Computed values

We ran HSE06 hybrid DFT on C on O's site in monoclinic ZrO2 (P21/c) (on the O site with 4 Zr neighbours at a mean 2.21 Å, net spin 1 μB at charge -1 and 0 μB at charge -2) (remark: one charge is never the lowest (negative U); such energies were too low in their lab check) and found that its vertical emission energy if radiative (electron capture at charge -1) is 1.56 eV and its vertical photoionization energy (electron release from charge -2) is 3.43 eV.